Calculated properties

ReF6 + HI → ReF5I + HF (gas-phase protonolysis) was studied in transition-state theory with Eckart tunneling on ωB97M-V//ωB97X-D3(BJ) (remark: this method missed its lab check on rates; strong spin-orbit coupling is left out), where its log10 of the ratio of reaction rate to collision rate at 100 °C in the high-pressure limit equals -20.1, its log10 of the ratio of reaction rate to collision rate at 200 °C in the high-pressure limit equals -16.7, its log10 of the ratio of reaction rate to collision rate at 300 °C in the high-pressure limit equals -14.4 and its log10 of the ratio of reaction rate to collision rate at 400 °C in the high-pressure limit equals -12.8.